First-principles data

1. SrCuGe$_{2}$ (Cmcm): DFT (r2SCAN) Cu 3d PDOS per atom integrated over occupied states 9.7, occupied Cu 3d band center relative to the Fermi level -3.41 eV, Ge 4s PDOS per atom integrated over occupied states 1.6, occupied Ge 4s band center relative to the Fermi level -8.47 eV, Ge 4p PDOS per atom integrated over occupied states 3.2, occupied Ge 4p band center relative to the Fermi level -2.76 eV
2. Na$_{2}$CuF$_{5}$ (Imm2): DFT (r2SCAN) Cu 3d PDOS per atom integrated over occupied states 8.7, centre of gravity of the occupied Cu 3d states with respect to the top of the valence band -3.52 eV, F 2p PDOS per atom integrated over occupied states 5.7, centre of gravity of the occupied F 2p states with respect to the top of the valence band -2.17 eV
3. Sr$_{8}$IrGa$_{2}$ (C2/m): DFT (r2SCAN) Ir 5d PDOS per atom integrated over occupied states 8.8, occupied Ir 5d band center relative to the Fermi level -1.63 eV, Ga 4s PDOS per atom integrated over occupied states 1.7, occupied Ga 4s band center relative to the Fermi level -5.54 eV, Ga 4p PDOS per atom integrated over occupied states 3.6, occupied Ga 4p band center relative to the Fermi level -0.85 eV
4. La$_{2}$RhIr$_{4}$B$_{4}$ (Fmmm): DFT (r2SCAN) Ir 5d PDOS per atom integrated over occupied states 7.8, occupied Ir 5d band center relative to the Fermi level -4.12 eV, B 2p PDOS per atom integrated over occupied states 2.5, occupied B 2p band center relative to the Fermi level -4.70 eV
5. Ag4In2Ga5 (Immm): DFT (r2SCAN) Ga 4s PDOS per atom integrated over occupied states 1.3, occupied Ga 4s band center relative to the Fermi level -6.08 eV, Ga 4p PDOS per atom integrated over occupied states 2.1, occupied Ga 4p band center relative to the Fermi level -3.70 eV
6. MgNi$_{2}$Zn$_{2}$ (P4/mbm): DFT (r2SCAN) Ni 3d PDOS per atom integrated over occupied states 9.1, occupied Ni 3d band center relative to the Fermi level -1.67 eV, Zn 3d PDOS per atom integrated over occupied states 10, occupied Zn 3d band center relative to the Fermi level -7.37 eV
7. ThTa$_{2}$O$_{7}$ (C2/m): DFT (r2SCAN) Th 6d PDOS per atom integrated over occupied states 1.3, centre of gravity of the occupied Th 6d states with respect to the top of the valence band -3.27 eV, Th 5f PDOS per atom integrated over occupied states 0.6, centre of gravity of the occupied Th 5f states with respect to the top of the valence band -1.96 eV, Ta 5d PDOS per atom integrated over occupied states 2.3, centre of gravity of the occupied Ta 5d states with respect to the top of the valence band -3.97 eV
8. Mg$_{3}$ZrTi$_{2}$N$_{6}$ (C2/m): DFT (r2SCAN) Zr 4d PDOS per atom integrated over occupied states 2.1, centre of gravity of the occupied Zr 4d states with respect to the top of the valence band -3.58 eV, Ti 3d PDOS per atom integrated over occupied states 2.2, centre of gravity of the occupied Ti 3d states with respect to the top of the valence band -3.25 eV, N 2p PDOS per atom integrated over occupied states 4.5, centre of gravity of the occupied N 2p states with respect to the top of the valence band -2.77 eV
9. YNi$_{2}$Tl (Pmma): DFT (r2SCAN) Y 4d PDOS per atom integrated over occupied states 2.2, occupied Y 4d band center relative to the Fermi level -2.51 eV, Ni 3d PDOS per atom integrated over occupied states 8.9, occupied Ni 3d band center relative to the Fermi level -1.81 eV, Tl 6s PDOS per atom integrated over occupied states 1.3, occupied Tl 6s band center relative to the Fermi level -7.30 eV
10. C$_{5}$H$_{11}$N$_{2}$O$_{5}$P (P$\bar{1}$): r2SCAN+rVV10 O 2p PDOS per atom integrated over occupied states 5.0, centre of gravity of the occupied O 2p states with respect to the top of the valence band -3.69 eV, N 2p PDOS per atom integrated over occupied states 3.9, centre of gravity of the occupied N 2p states with respect to the top of the valence band -5.83 eV
11. ThCr$_{2}$Ge$_{2}$ (I4/mmm): DFT (r2SCAN) Ge 4s PDOS per atom integrated over occupied states 1.3, occupied Ge 4s band center relative to the Fermi level -9.40 eV, Ge 4p PDOS per atom integrated over occupied states 3.0, occupied Ge 4p band center relative to the Fermi level -3.35 eV
12. ThRu2Si2 (I4/mmm): DFT (r2SCAN) Th 6d PDOS per atom integrated over occupied states 2.7, occupied Th 6d band center relative to the Fermi level -2.98 eV, Th 5f PDOS per atom integrated over occupied states 0.5, occupied Th 5f band center relative to the Fermi level -2.10 eV, Ru 4d PDOS per atom integrated over occupied states 7.5, occupied Ru 4d band center relative to the Fermi level -2.65 eV
13. MnAu$_{3}$Te$_{4}$ (P$\bar{4}$3m): r2SCAN+rVV10 Te 5p PDOS per atom integrated over occupied states 4.4, occupied Te 5p band center relative to the Fermi level -3.06 eV
14. Ca$_{2}$Sc$_{2}$Ge$_{2}$O (I4/mmm): DFT (r2SCAN) O 2p PDOS per atom integrated over occupied states 5.0, occupied O 2p band center relative to the Fermi level -6.13 eV
15. La$_{2}$YIr (Pnma): DFT (r2SCAN) Ir 5d PDOS per atom integrated over occupied states 8.0, occupied Ir 5d band center relative to the Fermi level -2.74 eV
16. Zr2Ni3In5 (Cmc21): DFT (r2SCAN) In 5p PDOS per atom integrated over occupied states 2.3, occupied In 5p band center relative to the Fermi level -3.27 eV
17. YSc$_{5}$In$_{2}$ (Pbam): DFT (r2SCAN) In 5p PDOS per atom integrated over occupied states 2.8, occupied In 5p band center relative to the Fermi level -1.87 eV
18. RbNa$_{2}$PdO$_{2}$ (Pnnm): DFT (r2SCAN) Rb 4p PDOS per atom integrated over occupied states 6.0, centre of gravity of the occupied Rb 4p states with respect to the top of the valence band -11.35 eV, Pd 4d PDOS per atom integrated over occupied states 8.9, centre of gravity of the occupied Pd 4d states with respect to the top of the valence band -2.32 eV, O 2p PDOS per atom integrated over occupied states 5.2, centre of gravity of the occupied O 2p states with respect to the top of the valence band -2.68 eV
19. YCu$_{2}$AlGe (I4mm): DFT (r2SCAN) Ge 4s PDOS per atom integrated over occupied states 1.4, occupied Ge 4s band center relative to the Fermi level -9.16 eV, Ge 4p PDOS per atom integrated over occupied states 3.3, occupied Ge 4p band center relative to the Fermi level -3.19 eV
20. CaYBiSe$_{4}$ (P2/m): r2SCAN+rVV10 Y 4d PDOS per atom integrated over occupied states 1.7, Bi 6s PDOS per atom integrated over occupied states 2.0, centre of gravity of the occupied Bi 6s states with respect to the top of the valence band -9.93 eV, Bi 6p PDOS per atom integrated over occupied states 2.3, Se 4p PDOS per atom integrated over occupied states 4.8, centre of gravity of the occupied Se 4p states with respect to the top of the valence band -2.27 eV
21. Tl$_{3}$CaPu$_{2}$S$_{6}$ (C2/m): r2SCAN+rVV10 S 3p PDOS per atom integrated over occupied states 4.6, centre of gravity of the occupied S 3p states with respect to the top of the valence band -2.68 eV
22. HfFeAs (Pnma): DFT (r2SCAN) Hf 5d PDOS per atom integrated over occupied states 3.4, occupied Hf 5d band center relative to the Fermi level -3.13 eV, Fe 3d PDOS per atom integrated over occupied states 6.8, occupied Fe 3d band center relative to the Fermi level -2.81 eV, As 4s PDOS per atom integrated over occupied states 1.4, occupied As 4s band center relative to the Fermi level -12.96 eV
23. Ca2CeVO6 (P21/c): r2SCAN+U O 2p PDOS per atom integrated over occupied states 5.0, centre of gravity of the occupied O 2p states with respect to the top of the valence band -3.05 eV
24. YSc(AsO$_{4}$)$_{2}$ (I$\bar{4}$m2): DFT (r2SCAN) Y 4d PDOS per atom integrated over occupied states 1.1, centre of gravity of the occupied Y 4d states with respect to the top of the valence band -2.77 eV, Sc 3d PDOS per atom integrated over occupied states 1.1, centre of gravity of the occupied Sc 3d states with respect to the top of the valence band -2.61 eV, As 4s PDOS per atom integrated over occupied states 0.5, centre of gravity of the occupied As 4s states with respect to the top of the valence band -7.98 eV
25. praseodymium arsenate (I4$_{1}$/a): DFT (r2SCAN) Pr 5d PDOS per atom integrated over occupied states 1.1, centre of gravity of the occupied Pr 5d states with respect to the top of the valence band -2.82 eV, As 4s PDOS per atom integrated over occupied states 0.6, centre of gravity of the occupied As 4s states with respect to the top of the valence band -7.95 eV, As 4p PDOS per atom integrated over occupied states 1.2, centre of gravity of the occupied As 4p states with respect to the top of the valence band -4.47 eV
26. LaScSi (I4/mmm): DFT (r2SCAN) La 5d PDOS per atom integrated over occupied states 2.2, occupied La 5d band center relative to the Fermi level -1.58 eV, La 4f PDOS per atom integrated over occupied states 0.1, occupied La 4f band center relative to the Fermi level -1.24 eV, Sc 3d PDOS per atom integrated over occupied states 1.7, occupied Sc 3d band center relative to the Fermi level -1.45 eV
27. CaRh$_{6}$Si$_{3}$As (P$\bar{6}$m2): DFT (r2SCAN) As 4p PDOS per atom integrated over occupied states 3.3, occupied As 4p band center relative to the Fermi level -5.69 eV
28. Mg$_{5}$PdZn$_{4}$ (P4/mmm): DFT (r2SCAN) Pd 4d PDOS per atom integrated over occupied states 9.7, occupied Pd 4d band center relative to the Fermi level -3.34 eV, Zn 3d PDOS per atom integrated over occupied states 10, occupied Zn 3d band center relative to the Fermi level -7.70 eV
29. ZrVSi (I4/mmm): DFT (r2SCAN) Zr 4d PDOS per atom integrated over occupied states 3.2, occupied Zr 4d band center relative to the Fermi level -1.85 eV, V 3d PDOS per atom integrated over occupied states 3.9, occupied V 3d band center relative to the Fermi level -1.54 eV, Si 3p PDOS per atom integrated over occupied states 3.1, occupied Si 3p band center relative to the Fermi level -2.88 eV
30. Ac$_{3}$Cu$_{2}$RuO$_{9}$ (C2/m): r2SCAN+U Cu 3d PDOS per atom integrated over occupied states 9.2, occupied Cu 3d band center relative to the Fermi level -4.44 eV, Ac 6d PDOS per atom integrated over occupied states 1.0, occupied Ac 6d band center relative to the Fermi level -4.28 eV, Ac 5f PDOS per atom integrated over occupied states 0.4, occupied Ac 5f band center relative to the Fermi level -3.97 eV
31. Zr$_{10}$CoSb$_{5}$ (I422): DFT (r2SCAN) Zr 4d PDOS per atom integrated over occupied states 3.2, occupied Zr 4d band center relative to the Fermi level -1.74 eV, Co 3d PDOS per atom integrated over occupied states 7.7, occupied Co 3d band center relative to the Fermi level -2.37 eV, Sb 5s PDOS per atom integrated over occupied states 1.4, occupied Sb 5s band center relative to the Fermi level -10.30 eV
32. Ba$_{2}$Ni$_{4}$CuSi$_{4}$ (C2/m): DFT (r2SCAN) Si 3p PDOS per atom integrated over occupied states 3.3, occupied Si 3p band center relative to the Fermi level -3.20 eV